Compound  Symmetry  Case  Method  Remark  Result
Hf2Ga3  Fdd2  dilute-limit Zn incorporation  r2SCAN  it replaces Ga  heat of solution at saturation 0.16 eV; change of volume -0.5 Å³ per solute atom
antiperovskite Ba3SnO  Pm-3m  dilute Cu solute  r²SCAN+rVV10  it replaces Sn  heat of solution at saturation 0.86 eV; change of volume -3.9 Å³ per solute atom; solute moment 0.4 μB; strongest binding with a neighbouring vacancy 0.76 eV
In4As3Se  I-42m  dilute-limit Cu incorporation  r²SCAN+rVV10  it replaces In  heat of solution at saturation -1.28 eV; change of volume -37.7 Å³ per solute atom
C40 TaSi2  P6_222  dilute-limit Co incorporation  r2SCAN  it replaces Si  heat of solution at saturation 1.72 eV; change of volume 0.6 Å³ per solute atom; solute moment 1.6 μB
YbPdIn2  Cmcm  dilute-limit Mn incorporation  r2SCAN  it replaces In  heat of solution at saturation 0.28 eV; change of volume -4.7 Å³ per solute atom; solute moment 4.2 μB
Nb5Se4  I4/m  dilute-limit Cu incorporation  r2SCAN  it replaces Se  heat of solution at saturation 1.05 eV; change of volume -3.2 Å³ per solute atom
CaZn2  P6_3/mmc  dilute-limit In incorporation  r2SCAN  it replaces Zn  heat of solution at saturation 0.18 eV; change of volume 10.5 Å³ per solute atom
Zr2Fe3Si  P6_3/mmc  dilute-limit Ba incorporation  r2SCAN  it replaces Zr  heat of solution at saturation 4.07 eV; change of volume 11.4 Å³ per solute atom
FePd2  I4/mmm  dilute-limit Al incorporation  r2SCAN  it replaces Fe  heat of solution at saturation 0.18 eV; change of volume 1.2 Å³ per solute atom
La2Ni2In  Pbam  dilute-limit Sn incorporation  r2SCAN  it replaces In  heat of solution at saturation 0.28 eV; change of volume -0.4 Å³ per solute atom
Ta4C3N  Pm-3m  dilute-limit Rh incorporation  r2SCAN  it replaces Ta  heat of solution at saturation 2.19 eV; change of volume 0.9 Å³ per solute atom
BaIr2Si2  P2_1/c  dilute point defect B_Si  r2SCAN  -  heat of solution at saturation 0.31 eV; change of volume -9.6 Å³ per solute atom
Eu2Mn5Al12  R-3m  dilute-limit Rh incorporation  r2SCAN  it replaces Mn  heat of solution at saturation 0.21 eV; change of volume 0.0 Å³ per solute atom
YMgCu4  F-43m  dilute-limit Mn incorporation  r2SCAN  it replaces Mg  heat of solution at saturation 0.16 eV; change of volume -3.1 Å³ per solute atom; solute moment 4.3 μB
C40 VSi2  -  dilute-limit P incorporation  r2SCAN  it replaces Si  heat of solution at saturation 0.34 eV; change of volume -1.2 Å³ per solute atom
SrNiGe3  I4mm  dilute Ga solute  r2SCAN  it replaces Ge  heat of solution at saturation 0.18 eV; change of volume 0.2 Å³ per solute atom
V5S4  I4/m  dilute point defect C_S  r2SCAN  -  heat of solution at saturation 1.73 eV; change of volume -6.3 Å³ per solute atom; solute moment 0.1 μB
Mo3Al8  C2/m  dilute Y solute  r2SCAN  it replaces Al  heat of solution at saturation 2.05 eV; change of volume 14.8 Å³ per solute atom
HfTi3N4  Pm-3m  dilute-limit Cu incorporation  r2SCAN  it replaces Ti  heat of solution at saturation 1.91 eV; change of volume 0.8 Å³ per solute atom
TaMoN  P4/nmm  dilute-limit Cu incorporation  r2SCAN  it replaces Ta  heat of solution at saturation 1.09 eV; change of volume 0.0 Å³ per solute atom
tetragonal Fe2B  I4/mcm  dilute In solute  r2SCAN  it replaces Fe  heat of solution at saturation 2.49 eV; change of volume 8.6 Å³ per solute atom
Zr5Si4  P41212  dilute V solute  r2SCAN  it replaces Zr  heat of solution at saturation 0.41 eV; change of volume -10.2 Å³ per solute atom
B2 FeCo  Pm-3m  dilute Zn solute  r2SCAN  it replaces Fe  heat of solution at saturation -0.07 eV; change of volume 0.0 Å³ per solute atom
Zr5Te4  I4/m  dilute-limit Mo incorporation  r2SCAN  it replaces Zr  heat of solution at saturation 0.75 eV; change of volume -8.2 Å³ per solute atom
FeSi-type CoSi  -  dilute-limit P incorporation  r2SCAN  it replaces Si  heat of solution at saturation 0.69 eV; change of volume -0.5 Å³ per solute atom
V3GeC  Cmcm  dilute Y solute  r2SCAN  it replaces V  heat of solution at saturation 2.89 eV; change of volume 13.9 Å³ per solute atom
B2 RuAl  Pm-3m  dilute-limit Ni incorporation  r2SCAN  it replaces Ru  heat of solution at saturation 0.14 eV; change of volume -2.6 Å³ per solute atom
Y7Rh3  P6_3mc  dilute-limit Si incorporation  r2SCAN  it replaces Rh  heat of solution at saturation 0.43 eV; change of volume 3.7 Å³ per solute atom
Ca2Zn15Ga2  R-3m  dilute-limit La incorporation  r2SCAN  it replaces Ca  heat of solution at saturation 0.09 eV; change of volume 4.8 Å³ per solute atom
NiPtSi2  P21/m  dilute P solute  r2SCAN  it replaces Si  heat of solution at saturation 0.78 eV; change of volume 0.2 Å³ per solute atom
mitrofanovite Pt3Te4  -  dilute-limit Cu incorporation  r²SCAN+rVV10  it replaces Pt  heat of solution at saturation 0.95 eV; change of volume -1.7 Å³ per solute atom
HfB12  Fm-3m  dilute-limit Si incorporation  r2SCAN  it replaces B  heat of solution at saturation 1.99 eV; change of volume 8.4 Å³ per solute atom